DFT results

rev-vdW-DF2 gives adsorbed BCl3 on Mo(321) (remark: this method missed its lab check on binding energies; some starts fell apart, so it may be short-lived) a free energy of adsorption with harmonic vibrational contributions at 200 °C and 10 Pa of -1.13 eV, a free energy of adsorption with harmonic vibrational contributions at 300 °C and 10 Pa of -0.89 eV and a free energy of adsorption with harmonic vibrational contributions at 400 °C and 10 Pa of -0.64 eV.
RPBE//rev-vdW-DF2 predicts that adsorbed CH2CHCHCO on Rh(211) (remark: the same calculation in rev-vdW-DF2 missed its lab check on binding energies) has a free energy of adsorption with harmonic vibrational contributions at 200 °C and 10 Pa of -0.16 eV, a free energy of adsorption with harmonic vibrational contributions at 300 °C and 10 Pa of 0.15 eV and a free energy of adsorption with harmonic vibrational contributions at 400 °C and 10 Pa of 0.45 eV.
optB88-vdW//rev-vdW-DF2 predicts that adsorbed CHCOH on Ru(10-15) (remark: the same calculation in rev-vdW-DF2 missed its lab check on binding energies) has a free energy of adsorption with harmonic vibrational contributions at 200 °C and 10 Pa of -2.32 eV, a free energy of adsorption with harmonic vibrational contributions at 300 °C and 10 Pa of -2.05 eV and a free energy of adsorption with harmonic vibrational contributions at 400 °C and 10 Pa of -1.77 eV.
r2SCAN+rVV10//rev-vdW-DF2 predicts that iPr-dad adsorbed on Si-terminated CoSi2(111) (iPr-dad: 1,4-diisopropyl-1,4-diazabutadiene) (remark: the same calculation in rev-vdW-DF2 missed its lab check on binding energies) has a free energy of adsorption with harmonic vibrational contributions at 200 °C and 10 Pa of -1.40 eV, a free energy of adsorption with harmonic vibrational contributions at 300 °C and 10 Pa of -1.07 eV and a free energy of adsorption with harmonic vibrational contributions at 400 °C and 10 Pa of -0.74 eV.
r2SCAN+rVV10//rev-vdW-DF2 predicts that SiH4 adsorbed on Mo/Si-terminated tetragonal MoSi2(110) (remark: the same calculation in rev-vdW-DF2 missed its lab check on binding energies) has a free energy of adsorption with harmonic vibrational contributions at 200 °C and 10 Pa of -0.34 eV, a free energy of adsorption with harmonic vibrational contributions at 300 °C and 10 Pa of -0.11 eV and a free energy of adsorption with harmonic vibrational contributions at 400 °C and 10 Pa of 0.12 eV.
RPBE//rev-vdW-DF2 predicts that PF3 adsorbed on Ir(111) (remark: the same calculation in rev-vdW-DF2 missed its lab check on binding energies) has a free energy of adsorption with harmonic vibrational contributions at 200 °C and 10 Pa of -0.03 eV, a free energy of adsorption with harmonic vibrational contributions at 300 °C and 10 Pa of 0.22 eV and a free energy of adsorption with harmonic vibrational contributions at 400 °C and 10 Pa of 0.47 eV.
RPBE//rev-vdW-DF2 gives SiH3OH adsorbate on Mo5Si3(110), Si-terminated (remark: the same calculation in rev-vdW-DF2 missed its lab check on binding energies) a free energy of adsorption with harmonic vibrational contributions at 200 °C and 10 Pa of 0.57 eV, a free energy of adsorption with harmonic vibrational contributions at 300 °C and 10 Pa of 0.83 eV and a free energy of adsorption with harmonic vibrational contributions at 400 °C and 10 Pa of 1.08 eV.
rev-vdW-DF2 predicts that RhF3/RhAl(110) with mixed Al/Rh termination (remark: this method missed its lab check on binding energies; some starts fell apart, so it may be short-lived) has a free energy of adsorption with harmonic vibrational contributions at 200 °C and 10 Pa of -3.56 eV, a free energy of adsorption with harmonic vibrational contributions at 300 °C and 10 Pa of -3.27 eV and a free energy of adsorption with harmonic vibrational contributions at 400 °C and 10 Pa of -2.99 eV.
optB88-vdW//rev-vdW-DF2 gives SiH3OCH(CH2N(CH3)2)(CH3) on Ni/Si-terminated NiSi(111) (remark: the same calculation in rev-vdW-DF2 missed its lab check on binding energies; some starts fell apart, so it may be short-lived) a free energy of adsorption with harmonic vibrational contributions at 200 °C and 10 Pa of 0.18 eV, a free energy of adsorption with harmonic vibrational contributions at 300 °C and 10 Pa of 0.46 eV and a free energy of adsorption with harmonic vibrational contributions at 400 °C and 10 Pa of 0.73 eV.
RPBE//rev-vdW-DF2 predicts that adsorbed CH3NC(CH3)NCH2 on Ni(111) (remark: the same calculation in rev-vdW-DF2 missed its lab check on binding energies) has a free energy of adsorption with harmonic vibrational contributions at 200 °C and 10 Pa of 0.45 eV, a free energy of adsorption with harmonic vibrational contributions at 300 °C and 10 Pa of 0.74 eV and a free energy of adsorption with harmonic vibrational contributions at 400 °C and 10 Pa of 1.03 eV.
rev-vdW-DF2 predicts that CO adsorbed on Si/Ti-terminated C54-TiSi2(131) (axes a < b < c) (remark: this method missed its lab check on binding energies) has a free energy of adsorption with harmonic vibrational contributions at 200 °C and 10 Pa of -0.64 eV, a free energy of adsorption with harmonic vibrational contributions at 300 °C and 10 Pa of -0.39 eV and a free energy of adsorption with harmonic vibrational contributions at 400 °C and 10 Pa of -0.15 eV.
r2SCAN+rVV10//rev-vdW-DF2 predicts that Ir(acac)3 adsorbed on Al/Ir-terminated IrAl(110) (acac: acetylacetonate) (remark: the same calculation in rev-vdW-DF2 missed its lab check on binding energies) has a free energy of adsorption with harmonic vibrational contributions at 200 °C and 10 Pa of 0.15 eV, a free energy of adsorption with harmonic vibrational contributions at 300 °C and 10 Pa of 0.52 eV and a free energy of adsorption with harmonic vibrational contributions at 400 °C and 10 Pa of 0.88 eV.
optB88-vdW//rev-vdW-DF2 gives Al(N(CH3)2)2(iPr-amd) adsorbed on Al/Co-terminated CoAl(110) (iPr-amd: N,N'-diisopropylacetamidinate) (remark: the same calculation in rev-vdW-DF2 missed its lab check on binding energies) a free energy of adsorption with harmonic vibrational contributions at 200 °C and 10 Pa of -0.30 eV, a free energy of adsorption with harmonic vibrational contributions at 300 °C and 10 Pa of 0.07 eV and a free energy of adsorption with harmonic vibrational contributions at 400 °C and 10 Pa of 0.44 eV.
optB88-vdW//rev-vdW-DF2 predicts that SiH3N(C(CH3)(NCH(CH3)2))(CH(CH3)2) adsorbed on the Si termination of NiSi2(111) (remark: the same calculation in rev-vdW-DF2 missed its lab check on binding energies) has a free energy of adsorption with harmonic vibrational contributions at 200 °C and 10 Pa of 0.56 eV, a free energy of adsorption with harmonic vibrational contributions at 300 °C and 10 Pa of 0.85 eV and a free energy of adsorption with harmonic vibrational contributions at 400 °C and 10 Pa of 1.13 eV.
optB88-vdW//rev-vdW-DF2 gives Ti(N(CH3)2)2Cl2 adsorbed on Al-terminated γ-TiAl(110) (remark: the same calculation in rev-vdW-DF2 missed its lab check on binding energies) a free energy of adsorption with harmonic vibrational contributions at 200 °C and 10 Pa of -0.62 eV, a free energy of adsorption with harmonic vibrational contributions at 300 °C and 10 Pa of -0.26 eV and a free energy of adsorption with harmonic vibrational contributions at 400 °C and 10 Pa of 0.09 eV.